DFT-r2SCAN run on CaAs2 (001) surface [Pnma], film thickness 20.7 Å finished: γ_surf = 0.74 J m⁻²
PET-OMat-S (machine-learned potential) run on LaCoAs2 [P4/nmm], (101) surface, 10.9 Å film finished: γ_surf = 0.71 J m⁻²
SevenNet-l3i5 (machine-learned potential) run on HfTi2VO8 (001) surface [Immm], film thickness 9.9 Å finished: γ_surf = 0.72 J m⁻²
MACE-MPA-0 (machine-learned potential) run on NiSnSb (0001) surface [R-3m], film thickness 14.1 Å finished: γ_surf = 0.35 J m⁻²
DFT-PBEsol run on MgSnF6 (11-20) surface [R-3], film thickness 10.6 Å finished: γ_surf = 0.69 J m⁻²
BLYP run on LaPdGaAl (11-20) surface [R3m], film thickness 6.4 Å (remark: doubtful: it includes the strain energy of another functional's geometry) finished: γ_surf = 0.83 J m⁻²
SCAN+rVV10 run on LaNi2In [R-3m], (11-20) surface, 11.1 Å film (remark: doubtful: it includes the strain energy of another functional's geometry) finished: γ_surf = 1.38 J m⁻²
PET-OMat-S (machine-learned potential) run on TaMoFe4 (10-10) surface [P-3m1], film thickness 12.1 Å finished: γ_surf = 2.76 J m⁻²
DFT-PBEsol run on Ge5Te6 (110) surface [C2/m], film thickness 17.5 Å finished: γ_surf = 0.26 J m⁻²
PET-OMat-S+D3(BJ) (machine-learned potential) run on CsAlH2 [Cmcm], (100) surface, 8.9 Å film finished: γ_surf = 0.39 J m⁻²
r²SCAN+D3(BJ) run on Mg2CdZn2Se5 (100) surface [Imm2], film thickness 4.1 Å (remark: doubtful: it includes the strain energy of another functional's geometry) finished: γ_surf = 0.48 J m⁻²
DFT-PBEsol run on Y4CSn2 (100) surface [I4/mmm], film thickness 7.1 Å finished: γ_surf = 1.24 J m⁻²
DFT-HSE06 run on ScCuB (100) surface [Cmcm], film thickness 5.1 Å (remark: doubtful: it includes the strain energy of another functional's geometry) finished: γ_surf = 2.29 J m⁻²
r²SCAN+D3(BJ) run on ordered Ga0.8Al0.2As (010) surface [Cm], film thickness 6.0 Å (remark: doubtful: it includes the strain energy of another functional's geometry) finished: γ_surf = 0.93 J m⁻²
PET-OMAD-S (machine-learned potential) run on YCo2Si2 (100) surface [I4/mmm], film thickness 3.8 Å finished: γ_surf = 2.15 J m⁻²
DFT-PBEsol run on MnFe2Co (11-20) surface [P-6m2], film thickness 7.3 Å (remark: doubtful) finished: γ_surf = 3.32 J m⁻²
DFT-r2SCAN run on ScPt2Zn (100) surface [I-4m2], film thickness 3.8 Å finished: γ_surf = 1.46 J m⁻²
SevenNet-l3i5 (machine-learned potential) run on SmTl [Pm-3m], (110) surface, 13.7 Å film finished: γ_surf = 0.51 J m⁻²
MACE-MPA-0 (machine-learned potential) run on Fe2Hf3Si4 (010) surface [C2/m], film thickness 5.8 Å finished: γ_surf = 2.05 J m⁻²
DFT (LDA) run on Ga3Al2NP4 (010) surface [Cm], film thickness 5.6 Å (remark: doubtful: it includes the strain energy of another functional's geometry) finished: γ_surf = 1.07 J m⁻²
BEEF-vdW run on L12 Pd3Ag (311) surface, film thickness 10.6 Å (remark: doubtful: it includes the strain energy of another functional's geometry) finished: γ_surf = 1.36 J m⁻²
DFT-r2SCAN run on La9Ga4 (001) surface [I4/m], film thickness 7.6 Å finished: γ_surf = 0.86 J m⁻²
BEEF-vdW run on Hg2Zn3S4Se (010) surface [Cm], film thickness 5.9 Å (remark: doubtful: it includes the strain energy of another functional's geometry) finished: γ_surf = 0.36 J m⁻²
HISS run on Ti2Co2In (101) surface [P4/mbm], film thickness 10.7 Å (remark: doubtful: it includes the strain energy of another functional's geometry) finished: γ_surf = 2.22 J m⁻²